The reaction N-Zr(C5H5)(NMe2)2* + N2H4 → N-Zr(C5H5)(NMe2)(NHNH2)* + HNMe2 (co-reactant's ligand exchange; following N-H* + ZrCp(NMe2)3 → N-Zr(C5H5)(NMe2)2* + HNMe2; the grafted Zr is bonded to one NH of the surface) on β-Si3N4(0001) with 6.0 NH2 and 6.0 NH per nm² (1.50 nm² cell) was studied in transition-state theory on rev-vdW-DF2//r2SCAN+rVV10 (remark: r2SCAN+rVV10 missed its lab check on barriers), where its log10 of the rate constant of crossing the barrier in s⁻¹ (from the adsorbed state, 300 °C) equals 5.7 and its log10 of the rate constant of crossing the barrier in s⁻¹ (from the adsorbed state, 400 °C) equals 6.6. The reaction SH* → S* + H* (decomposition of an adsorbed fragment; the group's H moves to a surface Ge atom that is bonded to its site, and its S atom bonds to a surface Ge atom that is two bonds from its site) at neighbouring atoms of two dimers in one row (Ge-SH and Ge-H) on (001)-(2×1) surface of Ge, clean away from the reaction site (2.56 nm² simulation cell) was studied in transition-state theory on RPBE//r2SCAN+rVV10 (remark: r2SCAN+rVV10 missed its lab check on barriers; a state with two lone dangling bonds may have a lower, spin-polarized form), where its log10 of the rate constant of crossing the barrier in s⁻¹ (300 °C) equals 2.4, its log10 of the rate constant of crossing the barrier in s⁻¹ (400 °C) equals 3.9 and its log10 of the rate constant of crossing the barrier in s⁻¹ (500 °C) equals 4.9. Within transition-state theory on HSE06-D3(BJ)//r2SCAN+rVV10, the etch step (*Ge)2(*SiF)GeF + HF(g) → (*Ge)2GeF2 + *SiHF (HF breaking the Ge-Si dimer bond) on Si0.5Ge0.5(100)-(2×1), with one F on each dimer atom (1.22 nm² cell) (remark: r2SCAN+rVV10 missed its lab check on barriers; one random arrangement of the alloy) is found to have a log10 of the rate constant of crossing the barrier in s⁻¹ (from the adsorbed state, 25 °C) of -15.0, a log10 of the rate constant of crossing the barrier in s⁻¹ (from the adsorbed state, 250 °C) of -3.1 and a log10 of the rate constant of crossing the barrier in s⁻¹ (from the adsorbed state, 600 °C) of 3.3.